Compound; System; Functional; Remark; Arrhenius activation energy of the reaction from the adsorbed state at 250 °C [eV]; log10(k/s⁻¹) from the adsorbed state at 250 °C; log10 of the rate constant of the reverse reaction in s⁻¹ at 250 °C; Ea for desorption of the gaseous product (Arrhenius, 250 °C) [eV]; log10 k in s⁻¹ for the product desorption step at 250 °C; log10 of the reaction probability at 250 °C
a-SiO2 with a surface OH coverage of 4.1 per nm²; "reaction O-H* + HfCl4 → O-HfCl3* + HCl at a full inhibitor layer of (dimethylamino)trimethylsilane (bound by SiMe3(NMe2) + H* → SiC3H9* + C2H7N; 2.8 per nm²), less one molecule per cell,, 1.45 nm² surface unit cell, gas-phase pressure of 10 Pa"; transition-state theory on optB88-vdW//r2SCAN+rVV10; "not checked against measurements; one patch of a glass that a learned potential made; the slab has a lower form; with estimated vibrations"; 0.61; 7.2; 10.7; 0.38; 11.9; -1.0